DFT results

Formula & System & Theory & Remark & Result \\
\hline
the reaction Si3H8* → SiH3SiH2SiH2* + H* on Si-terminated TaSi2(10-12) precovered with 15.7 F per nm² & 1.53 nm² cell & rev-vdW-DF2 & the layer has a lower arrangement that the search missed; the surface itself rearranges; counts from the reactant's rearranged layer; the search may have missed a lower arrangement of the layer; may include a further rebuilding of the surface & Si-H separation at the saddle point for the dissociating bond 1.92 angstrom; magnitude of the imaginary vibrational wavenumber at the saddle point, slab kept rigid 453 cm-1; q$_{Bader}$(ads) at the TS -0.11 e; ΔE$_{ZPE}$‡ for the forward reaction -0.02 eV \\
adsorbate-free Ta (110) facet & F atom (bonded to 3 Ta of the surface) of reacted HF (split into F (on Ta) and H (on Ta)), coverage 0.81 per nm² & PBEsol ΔSCF on r2SCAN+rVV10 geometries & not checked against measurements; other products may be lower & F 1s BE shift (after adding the work function of the surface without adsorbates, reference: F attached to H in HF vapor) -4.03 eV \\